Simulation summary

Task: estimate the HSE06 result for the (11-20) surface of HgZn3S3Te in P3m1 (8.0 Å film).
Answer: calculated Eg (direct) 2.234 eV

Q: What does AM05 give for Ni substituting for Cu in Ti3Cu2O in P4132 (1 in 8)?
A: The D(E) averaged from about 0.4 eV below to about 0.4 eV above EF is 0.959 states/eV per atom.